Calculated properties

r2SCAN meta-GGA run on interstitial hydrogen in amorphous InGaZnO4 quenched at 3 K/ps, defect charge -1, H bridging Zn and Ga at 1.73 and 1.78 Å respectively, H to nearest O 2.46 Å (remark: a learned potential made the glass; this method's wavenumbers just missed their lab check) finished: top harmonic frequency among the H vibrations = 1344 cm-1, Q_B(H) = -0.44 e